LiBa4B3N6 (Im-3m) | DFT (r2SCAN) | volume 17.3 Å³/atom
CaIn2N2 (P63/mmc) | an optimally tuned hybrid (PBE-based, with a spin-orbit correction) | calculated excess of the least direct gap over the band gap, by the optimally tuned hybrid 0.00 eV
K2AuAs (Cmcm) | hybrid DFT (HSE06) | static dielectric constant 12.6
SnPbMg₂Ba (P4/nmm, tetragonal) | phonons alone in r²SCAN, at 300 K | mean free path of electrons at 300 K in r2SCAN 11.9 nm
Th₂Tl₃NaTe₆ (C2/m, monoclinic) | DFT (r2SCAN) | electronic permittivity 8.43
Nb₂Ca₂O₇ (Cc, monoclinic) | r²SCAN, of the electrons alone, at long wavelengths | refractive index 2.218 | birefringence 0.007 [experiment: Nb2Ca2O7 (P21): refractive index 1.97 (single crystal, least principal value)]
Ca₃B₂C₄N₄ (C2/m, monoclinic) | r²SCAN, of the electrons alone, at long wavelengths | birefringence 0.941 | refractive index 2.355
MgLiBS₃ (P6₃22, hexagonal) | DFT (r2SCAN) | formation energy -1.14 eV/atom
Pd2CuH3 (Immm) | DFT (r2SCAN) | formation energy -0.02 eV/atom
PtMgCa (I4/mmm, tetragonal) | DFT-PBEsol | density 6.64 g/cm³ | states at Fermi level 0.45 per eV per atom
IrSbAs (P2₁/c, monoclinic) | DFT (r2SCAN) | formation energy -0.52 eV/atom
MoNbKO₆ (Cm, monoclinic) | DFT (r2SCAN) | calculated least direct gap 3.05 eV